Computed values

Formula, Case, Method, Remark, Result
otherwise H-covered Si(001)-2×1, "reaction GeH2(g) → GeH2* (addition to dangling bonds; the Ge atom bridges the two sites) at the two atoms of one dimer (bare Si and bare Si), 2.36 nm² cell", RPBE//r2SCAN+rVV10, not checked against measurements, reaction energy from separated reactants to product -2.40 eV
TiN(100) (clean surface), "reaction BuNH2 → C4H10N* + H* (by C-H scission, with the H going to the surface's N; BuNH2 = butylamine), 1.16 nm² surface unit cell, gas-phase pressure of 10 Pa", transition-state theory on optB88-vdW//r2SCAN+rVV10, r2SCAN+rVV10 missed its lab check on sticking probabilities; with estimated vibrations, "log10 of the first-order rate constant for reaction of the adsorbed species, in s⁻¹, at 250 °C 0.5"